crystal, symmetry, case, method, remark, result, expt.
ordered WS0.5Se1.5, C2/m, "ultrathin sheet, thickness 1 layer", LDA, doubtful, valence band maximum below the vacuum level 5.32 eV, -
Ta3C2Si, P63/mmc, "B_C center, 25% B doping", PBE+SOC, -, average DOS within approximately ±0.4 eV of the Fermi level 0.384 states/eV per atom, -
NbSe2, P63/mmc, "sheet, 1 layer", PBE, doubtful: it includes the strain energy of another functional's geometry, ΔHf -0.81 eV/atom, -
HfZrSnSe6, Cm, "sheet, 1 layer", PBE+D3(BJ), -, mean NN distance 2.657 Å; thickness t measured between outermost atomic centres 3.422 Å; unit-cell edge length a 3.767 Å; b 19.73 Å, -
Y3Ga4AlN8, C222, -, PBEsol, -, mh* (harmonic average over directions) 0.466 m_0, -
FeAs4, C2/c, "(001) surface, 20.7 Å film", optB88-vdW+U, doubtful: it includes the strain energy of another functional's geometry, specific surface energy 0.98 J m-2, -
GeSiN2O, P21, "(100) surface, 14.5 Å film", revPBE, doubtful: it includes the strain energy of another functional's geometry, specific surface energy 1.56 J m-2, -
monoclinic hafnia, -, "V_Hf× center, supercell size: 24 atoms, chemical potential limit: O-rich", PBE, doubtful, E_form 5.72 eV, -
InGaAlP3, P3m1, "Zn substituting for Al (site 1 of 2), 1 in 6", PBEsol, -, substitution energy 1.22 eV, -
ordered Al0.75In0.25, I4/mmm, "Pb_Al center (site 2 of 2), 1 out of 24", PBEsol, -, unit-cell edge length a 4.215 Å; c-axis length 8.624 Å; mean dopant-site bond length (CN = 12) 3.115 Å; relative variation of the volume per atom 3.029 %, -
In2GaAs2Sb, P3m1, "As_Sb× center, 24-atom supercell", RPBE, -, average DOS within approximately ±0.4 eV of the Fermi level 0.068 states/eV per atom, -
GeC3, P-4m2, -, LDA, -, Voigt–Reuss–Hill shear modulus 258.3 GPa; polycrystalline Young's modulus (Hill) 593.7 GPa; Voigt-Reuss-Hill Poisson ratio ν_VRH 0.149; longitudinal wave velocity of the polycrystalline aggregate 10.71 km s⁻¹; transverse acoustic velocity vT in polycrystalline form 6.876 km s⁻¹; Debye temperature ΘD from the average sound velocity 1112 K, -
ordered Ge0.5Si2.5N4, R-3m, "C_N center (next to 4 Si), 1 out of 16", PBE, doubtful, total magnetization of the cell 0.359 μB; largest atomic spin magnetic moment 0.126 μB, -
In2AlN3, Cm, -, PBE+D3(BJ), -, calculated VBM–CBM gap 0.65 eV, -
magnesium phosphide, Pn-3m, "(111) face, film 7.0 angstroms in thickness", PBE0@PBE, -, E_vac − E_CBM 2.20 eV, -
TlAlPAs, P3m1, "(11-20) surface, 8.2 Å film", PBEsol, -, valence band maximum below the vacuum level 5.19 eV, -
CuAu-ordered InGaSb2, P-4m2, "neutral Sb-on-In antisite, 32-atom cell, from the pure elements", r²SCAN, doubtful: it includes the strain energy of another functional's geometry, E_form 1.71 eV, -
body-centered cubic niobium metal, -, "(110) face, film 6.9 angstroms in thickness", LDA, -, calculated VBM–CBM gap 0.00 eV, "bulk Nb (Im-3m): band gap 0 eV (a metal, no gap)"
InGaAl2O6, Cm, "Co substituting for Al (6-fold site), 1 in 6", PBE+U, -, total magnetization of the cell 4 μB; largest atomic spin magnetic moment 3.056 μB, -
Co3Ni2, C2/m, -, WC, -, calculated VBM–CBM gap 0.00 eV, -
ScHf2Zr2AlN2, P3m1, -, PBE, doubtful: it includes the strain energy of another functional's geometry, excess enthalpy over a mechanical mixture of P-6m2 ScHf4AlN2 and P-6m2 ScZr4AlN2 -8.140 meV atom⁻¹, -
zinc-blende SnC, F-43m, "(110) surface, 8.9 Å film, hydrogen-capped", r²SCAN, -, centre-to-centre vertical distance between the film's highest and lowest atoms other than hydrogen 7.128 Å; smallest separation between two non-hydrogen atoms 2.164 Å, -
ZrSn3S8, P2/m, "ultrathin sheet, thickness 1 layer", PET-OMat-S+D3(BJ) (machine-learned potential), -, cleaving energy 0.33 J m-2, -
Ti, -, "(0001) film, about 12 Å thick, with Al for the outermost Ti", vdW-DF-cx, -, average DOS within approximately ±0.2 eV of the Fermi level 0.719 states/eV per atom, -